{"formula": "amorphous Al2O3 surface at a coverage of 7.2 OH per nm²", "case": "surface O atom (bonded to H and 2 Al; donating an H bond to Cl; 2.5 Å below the adsorbate-free surface's top heavy atom) beside intact adsorbed HfCl4, surface coverage 0.90 nm⁻²", "xc": "r²SCAN+rVV10", "remark": "one small patch, and a learned potential made the glass; the surface is metastable, as it has a lower form; a bond of the surface opens", "bond length d(O-H) [angstrom]": 0.98, "minimum O–Al bond length [angstrom]": 1.79, "longest O-Al bond distance [angstrom]": 1.80, "H···A contact length of the donated hydrogen bond (A = Cl) [angstrom]": 2.20}
{"formula": "amorphous SiO2 surface at a coverage of 4.1 OH per nm²", "case": "O atom (in a molecule with no bond to the surface; bonded to H and C; donating an H bond to O) of intact adsorbed CF3COOH, surface coverage 0.69 nm⁻²", "xc": "r²SCAN+rVV10", "remark": "one small patch, and a learned potential made the glass; the surface is metastable, as it has a lower form", "bond length d(O-H) [angstrom]": 1.00, "bond length d(O-C) [angstrom]": 1.31, "H···A contact length of the donated hydrogen bond (A = O) [angstrom]": 1.70, "vertical distance above the highest heavy atom of the adsorbate-free surface [angstrom]": -0.8}